TaSb3O8 in P1; r2SCAN shifted to the HSE06 gap; refractive index na at 589 nm 2.20; refractive index at 589 nm at 3° to the c axis 2.28; n(589 nm, E nearly ⊥ ac) 2.32
Cu3PS4 in Pmn21; r2SCAN shifted to the HSE06 gap; refractive index na at 589 nm 3.05; b-axis refractive index at 589 nm 3.06; refractive index nc at 589 nm 3.08
SrPbTe2 in P4/mmm, tetragonal; r2SCAN shifted to the HSE06 gap + spin-orbit coupling; refractive index at 589 nm (E ⊥ c) 4.34; refractive index nc at 589 nm 4.35
BiAlO3 in Pnma, orthorhombic; r2SCAN shifted to the HSE06 gap; refractive index na at 589 nm 2.48; b-axis refractive index at 589 nm 2.52; refractive index nc at 589 nm 2.51
GeAsTe in Pnna, orthorhombic; r2SCAN+rVV10 shifted to the HSE06 gap; refractive index na at 589 nm 4.10; b-axis refractive index at 589 nm 3.84; refractive index nc at 589 nm 3.73
Rb3La2AcSe6 in C2/m; r2SCAN+rVV10 shifted to the HSE06 gap; n(589 nm, E ⊥ ab) 2.23; b-axis refractive index at 589 nm 2.38; refractive index na at 589 nm 2.38
LiWF6 in P-1, triclinic; r2SCAN+U shifted to the HSE06 gap; principal refractive index at 589 nm (25° from b) 1.60; refractive index at 589 nm at 51° to the c axis 1.63; n(589 nm) at 44° from the a axis 1.63
C6H4BrClO in P21/c; r2SCAN+rVV10 shifted to the HSE06 gap; b-axis refractive index at 589 nm 1.67; n(589 nm) at 41° from the a axis 1.84; refractive index at 589 nm at 22° to the c axis 2.05
BaNpO4(OH)·H2O in P-1, triclinic; r2SCAN shifted to the HSE06 gap + spin-orbit coupling; principal refractive index at 589 nm (57° from b) 1.75; principal refractive index at 589 nm (36° from b) 1.91; n(589 nm) at 20° from the a axis 1.98
LiPaVO5 in C2/c; r2SCAN shifted to the HSE06 gap; n (λ = 589 nm, E nearly ⊥ ab) 2.06; n(589 nm) at 7° from the a axis 2.25; b-axis refractive index at 589 nm 2.46
Ba3CdTc2O9 in P-3m1, trigonal; r2SCAN shifted to the HSE06 gap; refractive index at 589 nm (E ⊥ c) 1.28; refractive index nc at 589 nm 1.19
InGaAl2S6 in C2/c; r2SCAN shifted to the HSE06 gap; b-axis refractive index at 589 nm 2.32; refractive index at 589 nm at 47° to the c axis 2.43; n(589 nm) at 21° from the a axis 2.47